Computed values

Within HSE06, B2O4Zn in I-42d, tetragonal is found to have a theoretical energy band gap of 5.65 eV.
Ca5F5O7WY in P1, triclinic was studied in HSE06, where its theoretical energy band gap equals 5.08 eV.
Cs4NiPtAs4 in C2/m was studied in HSE06, where its theoretical energy band gap equals 1.51 eV.
O2SnSr in Pmmn, orthorhombic was studied in HSE06+D3, where its theoretical energy band gap equals 1.78 eV.